Computed values

Formula  Symmetry  Method  Result
Ba₄NaB₃N₆  Im3̄m  diffusion Monte Carlo on cohesion (with LDA's fixed nodes, against r²SCAN)  cohesive energy correction ΔE_coh from diffusion quantum Monte Carlo -0.12 eV/atom
VIn₂Te₄  P3̄m1  r²SCAN+rVV10  calculated band-gap energy 0.54 eV